DFT results

Compound; Symmetry; Method; Result
La3Ir3Sb4; #220; r²SCAN; states at Fermi level with spin-orbit coupling 0.81 per eV per atom
Ca8IrBi2; #12; r²SCAN; states at the Fermi level 0.38 per eV per atom
PrMgGa; P-62m; r²SCAN; "elastic constant (C11) 101 GPa; elastic constant (C12) 29.5 GPa; elastic constant (C13) 39.1 GPa; elastic constant (C33) 100 GPa; elastic constant (C44) 57.5 GPa"
LaMgCu2Zn; I-4m2; r²SCAN; states at the Fermi level 0.64 per eV per atom
TlNd(SeO4)2; #12; r²SCAN; mean electron mass 0.85 m_e
Sr2Pt3In5; #36; r²SCAN; states at Fermi level with spin-orbit coupling 0.49 per eV per atom
NbV3Ru2; #65; r²SCAN; energy of formation -0.3 eV/atom
TiMoB4; Immm; r²SCAN; "interband ε2 (3 eV) 8.5; interband ε2 (5 eV) 9.3"
Tl3Cr2HfSe6; C2/m; r²SCAN; "sizes of spin moments (with spin-orbit coupling, Cr) 3.11 μB; net spin moment (with spin-orbit coupling) 6.89 μB per formula unit"
Ni2(TeO3)Cl2; #11; r2SCAN+U+rVV10; net moment 0.0 μB/atom
HfZr5P6; #12; r²SCAN; elastic constant (C46) 46.3 GPa
C17H9ClO3; #2; r2SCAN+SOC; "valence spin splitting 0.00 meV; valence spin splitting coefficient α 0.00 eV Å; conduction spin splitting 0.00 meV; conduction spin splitting coefficient α 0.00 eV Å"